Formula	Symmetry	Case	Functional	Remark	Result
Mg2Cd4ZnSe7	R3m	neutral Cd vacancy (site 2 of 4), 42-atom cell, from the pure elements	AM05	doubtful: it includes the strain energy of another functional's geometry	defect formation enthalpy ΔH_f 3.4 eV
Rh2SiTi	I4/mmm	(100) surface, 5.9 Å thick layer	DFT (PBEsol)	-	E_surf 2.4 J m⁻²